- CuGaI4 in I-4, neutral Ga vacancy, 30-atom cell, from the pure elements: PBEsol+D3(BJ) (remark: doubtful: it includes the strain energy of another functional's geometry) defect formation energy 3.4 eV
- rhombohedral ordered LiTa0.5Nb0.5O3 in R3, Mo on the Ta site (MoTa), 1/4 substitution: GGA-PBEsol (remark: doubtful) largest spin moment on one atom 0.615 μB
- Li3Sb in Fm-3m, neutral Li vacancy (next to 8 Li), 64-atom cell, Li-rich: r2SCAN+D3(BJ) (remark: doubtful: it includes the strain energy of another functional's geometry) defect formation energy 1.0 eV
- monoclinic ordered Hf0.5Ti0.5Si2 in P21/m, neutral vacancy on the Si sublattice (VSi) (site 2 of 4), 24-atom supercell: r²SCAN density of states within about 0.4 eV of the Fermi level 0.288 states/eV per atom
- tetragonal Zr3GeO8 in I-42m, neutral vacancy on the Zr sublattice (VZr) (4-fold site), pure-element reservoirs, 24-atom supercell: GGA-PBEsol defect formation energy 16.8 eV
- ZnSe: PET-OMat-S (machine-learned potential) energy of formation -0.7 eV/atom; vs experiment: formation enthalpy -38 kcal/mol (298 K)
- HgSe, film with its surfaces parallel to the (110) planes, with a thickness of about 9 Å: LDA electron affinity 4.8 eV
- rhombohedral ZnGeN2 in R3m: GGA-PBEsol shear modulus (Hill average) 77.26 GPa, Young's modulus (Hill average) 200.7 GPa, elastic constant C11 289.0 GPa, elastic constant C12 124.9 GPa, elastic constant C13 86.67 GPa, elastic constant C33 319.5 GPa
- Nb2W3 in I4/mmm: GGA-PBEsol density of states within about 0.4 eV of the Fermi level 0.540 states/eV per atom
- NiRu2Al3 in P-3m1: PW91 density of states within about 0.4 eV of the Fermi level 0.264 states/eV per atom
- wurtzite Si0.5Ge0.5(10-10) slab in P63mc, slab thickness 16.9 Å, H-passivated: HSE06@PBE electron affinity 3.3 eV
- GaAlPSb in R3m: PBEsol+D3(BJ) (remark: doubtful: the gap is so narrow that the bands may be inverted) hole mass (harmonic mean over directions) 0.124 m_e
- cubic InLi in Pm-3m: LDA calculated band gap 0.0 eV
- Ti2HfCN2 in Imm2, (010) surface, 6.5 Å film: BLYP work function 2.5 eV
- Al3P2As in P3m1, (11-20) surface, 3.9 Å film: PBE+D3 electron affinity 3.6 eV
- monoclinic AgAu3Pd2(100) slab in C2/m, film 11.6 angstroms in thickness: GGA-PBEsol surface energy 1.2 J/m2
- tetragonal Fe2CsSiAs(100) slab in I4mm, film 7.3 angstroms in thickness: GGA-PBE density of states within about 0.2 eV of the Fermi level 0.755 states/eV per atom, spin polarisation near the Fermi level -39.63 %, largest spin moment on one atom 2.462 μB
- orthorhombic AlMo3(010) slab in Immm, film 4.4 angstroms in thickness: GGA-PBE mean distance to the nearest neighbour 2.609 Å, distance between the film's outermost nuclei 2.368 Å, shortest distance between two atoms 2.523 Å
- monoclinic Mo2WC3 in Cm: GGA-PBEsol calculated band gap 0.0 eV
- Ba5SrO6 in C2/m, neutral Ba vacancy (site 1 of 3), 24-atom cell: SCAN net spin moment of the cell 2 μB, largest spin moment on one atom 0.257 μB
- tetragonal HfO2(100) slab in P42/nmc, film 7.2 angstroms in thickness: r²SCAN surface energy 1.2 J/m2
- TaNbRu2 in P4/mmm, (110) surface, 4.3 Å film: LDA work function 4.3 eV
- tetragonal CuLiH2(110) slab in I-42d, film 9.0 angstroms in thickness: GGA-PBE calculated smallest direct gap 1.996 eV
- Nb6BiSb in Pm-3, neutral Bi vacancy, 32-atom cell, from the pure elements: r²SCAN defect formation energy 4.3 eV